Relaxed structures from a DFT study of these cases:
- a layer of atomic N on the Ru(10-10) surface; 4.3 N atoms/nm²
- subsurface interstitial N under the Ru(10-10) surface
- inward diffusion of N at the Ru(10-10) surface
- outward diffusion of N at the Ru(10-10) surface
- the transition state for diffusion of N into the Ru(10-10) surface

They can include metastable forms, forms that only their symmetry keeps from distorting, and reference structures, such as a clean host or a free molecule. Many lattices were held, and may come from another functional. Learned potentials proposed many of the starting structures, and made any amorphous part.

A slab (3 N and 60 Ru atoms), relaxed in rev-vdW-DF2 with the first 18 atoms held:
63
Lattice="8.127 0 0 0 8.5463 0 0 0 23.7" pbc="T T F"
Ru 1.355 1.068 5.5
Ru 4.064 1.068 5.5
Ru 6.772 1.068 5.5
Ru 1.355 5.341 5.5
Ru 4.064 5.341 5.5
Ru 6.772 5.341 5.5
Ru 0 3.205 6.282
Ru 2.709 3.205 6.282
Ru 5.418 3.205 6.282
Ru 0 7.478 6.282
Ru 2.709 7.478 6.282
Ru 5.418 7.478 6.282
Ru 0 1.068 7.846
Ru 2.709 1.068 7.846
Ru 5.418 1.068 7.846
Ru 0 5.341 7.846
Ru 2.709 5.341 7.846
Ru 5.418 5.341 7.846
Ru 1.355 3.207 8.597
Ru 4.063 3.203 8.598
Ru 6.772 3.206 8.596
Ru 1.354 7.479 8.598
Ru 4.064 7.477 8.598
Ru 6.773 7.477 8.597
Ru 1.357 1.063 10.188
Ru 4.06 1.074 10.189
Ru 6.773 1.069 10.178
Ru 1.357 5.346 10.183
Ru 4.06 5.338 10.183
Ru 6.772 5.341 10.186
Ru 0.007 3.216 10.954
Ru 2.704 3.211 10.975
Ru 5.413 3.212 10.952
Ru 0.004 7.471 10.953
Ru 2.712 7.473 10.975
Ru 5.41 7.467 10.954
Ru 2.707 1.069 12.535
Ru 5.432 1.068 12.505
Ru 8.112 1.069 12.504
Ru 0.012 5.334 12.563
Ru 2.707 5.343 12.598
Ru 5.404 5.348 12.562
Ru 1.344 3.182 13.289
Ru 4.052 3.193 13.317
Ru 6.775 3.196 13.289
Ru 1.362 7.491 13.32
Ru 4.072 7.501 13.29
Ru 6.768 7.485 13.29
Ru 6.77 5.341 14.835
Ru 1.3 1.085 14.875
Ru 4.114 1.057 14.873
Ru 6.771 1.069 14.867
Ru 4.066 5.315 14.895
Ru 1.349 5.365 14.9
Ru 5.465 3.207 15.555
Ru 8.018 3.25 15.639
Ru 5.521 7.43 15.636
Ru 8.078 7.474 15.557
Ru 2.71 3.115 15.658
Ru 2.711 7.571 15.658
N 2.705 1.063 16.269
N 1.34 4.207 16.472
N 4.073 6.467 16.468

A slab (3 N and 60 Ru atoms), relaxed in rev-vdW-DF2 with the first 18 atoms held:
63
Lattice="8.127 0 0 0 8.5463 0 0 0 23.7" pbc="T T F"
Ru 1.355 1.068 5.5
Ru 4.064 1.068 5.5
Ru 6.772 1.068 5.5
Ru 1.355 5.341 5.5
Ru 4.064 5.341 5.5
Ru 6.772 5.341 5.5
Ru 0 3.205 6.282
Ru 2.709 3.205 6.282
Ru 5.418 3.205 6.282
Ru 0 7.478 6.282
Ru 2.709 7.478 6.282
Ru 5.418 7.478 6.282
Ru 0 1.068 7.846
Ru 2.709 1.068 7.846
Ru 5.418 1.068 7.846
Ru 0 5.341 7.846
Ru 2.709 5.341 7.846
Ru 5.418 5.341 7.846
Ru 1.351 3.203 8.598
Ru 4.063 3.192 8.583
Ru 6.776 3.199 8.599
Ru 1.359 7.481 8.616
Ru 4.063 7.495 8.554
Ru 6.769 7.48 8.615
Ru 4.066 5.306 10.077
Ru 1.346 1.09 10.194
Ru 4.059 1.089 10.191
Ru 6.779 1.092 10.194
Ru 1.325 5.324 10.188
Ru 6.801 5.321 10.182
Ru 2.628 7.507 10.935
Ru 5.487 7.506 10.927
Ru 0.003 3.205 10.982
Ru 2.701 3.198 10.996
Ru 5.422 3.192 10.969
Ru 8.125 7.474 10.967
N 4.047 6.352 11.785
Ru 0 1.076 12.559
Ru 2.702 1.076 12.588
Ru 5.42 1.076 12.57
Ru 0.004 5.317 12.609
Ru 5.517 5.306 12.65
Ru 2.609 5.31 12.713
Ru 1.351 3.172 13.334
Ru 4.058 3.177 13.336
Ru 6.78 3.174 13.347
Ru 1.315 7.497 13.368
Ru 4.065 7.52 13.438
Ru 6.811 7.501 13.355
Ru 1.321 1.074 14.905
Ru 4.087 1.11 14.901
Ru 6.769 1.068 14.922
Ru 6.767 5.317 14.892
Ru 1.302 5.341 14.974
Ru 4.099 5.287 15.017
Ru 5.434 3.176 15.613
Ru 2.698 7.54 15.626
Ru 8.098 7.515 15.596
Ru 2.741 3.155 15.657
Ru 8.052 3.181 15.692
Ru 5.449 7.495 15.653
N 1.355 4.152 16.531
N 4.037 6.494 16.535

A slab (3 N and 60 Ru atoms), relaxed in rev-vdW-DF2 with the first 18 atoms held:
63
Lattice="8.127 0 0 0 8.5463 0 0 0 23.7" pbc="T T F"
Ru 1.355 1.068 5.5
Ru 4.064 1.068 5.5
Ru 6.772 1.068 5.5
Ru 1.355 5.341 5.5
Ru 4.064 5.341 5.5
Ru 6.772 5.341 5.5
Ru 0 3.205 6.282
Ru 2.709 3.205 6.282
Ru 5.418 3.205 6.282
Ru 0 7.478 6.282
Ru 2.709 7.478 6.282
Ru 5.418 7.478 6.282
Ru 0 1.068 7.846
Ru 2.709 1.068 7.846
Ru 5.418 1.068 7.846
Ru 0 5.341 7.846
Ru 2.709 5.341 7.846
Ru 5.418 5.341 7.846
Ru 1.355 3.204 8.598
Ru 4.063 3.203 8.6
Ru 6.771 3.201 8.598
Ru 1.355 7.481 8.596
Ru 4.064 7.479 8.596
Ru 6.771 7.48 8.597
Ru 1.358 1.068 10.186
Ru 4.064 1.067 10.184
Ru 6.773 1.07 10.184
Ru 1.35 5.348 10.166
Ru 4.065 5.334 10.173
Ru 6.782 5.345 10.163
Ru 5.423 3.203 10.947
Ru 0.002 3.208 10.964
Ru 2.702 3.204 10.966
Ru 0 7.476 10.96
Ru 2.712 7.478 10.962
Ru 5.42 7.475 10.953
Ru 5.418 1.078 12.543
Ru 8.126 1.071 12.535
Ru 2.646 5.308 12.546
Ru 5.462 5.323 12.529
Ru 2.714 1.078 12.552
Ru 8.124 5.327 12.578
Ru 1.34 3.185 13.327
Ru 6.776 3.19 13.339
Ru 1.344 7.499 13.294
Ru 4.066 7.477 13.309
Ru 6.791 7.495 13.315
Ru 4.053 3.203 13.361
N 4.054 5.55 13.875
Ru 4.092 1.041 14.842
Ru 1.345 1.034 14.86
Ru 6.8 1.046 14.864
Ru 6.74 5.353 14.907
Ru 1.33 5.377 14.953
Ru 2.712 3.098 15.635
Ru 5.438 3.067 15.61
Ru 8.076 3.18 15.63
Ru 0.007 7.497 15.572
Ru 4.216 5.287 15.727
Ru 2.657 7.552 15.68
Ru 5.531 7.552 15.729
N 1.362 4.172 16.479
N 4.047 6.884 16.811
